DFT results

r²SCAN+rVV10 predicts that Sc adatom on a free-standing 1T-PtS2 monolayer containing a single top-layer S vacancy (at the first-order saddle point of the penetration path) has an energy required to deform the sheet of 4.24 eV.
r²SCAN+rVV10 predicts that one Sc atom on an ideal, vacancy-free InSe ML membrane (freestanding) (at the first-order saddle point of the penetration path) has an energy required to deform the sheet of 3.73 eV.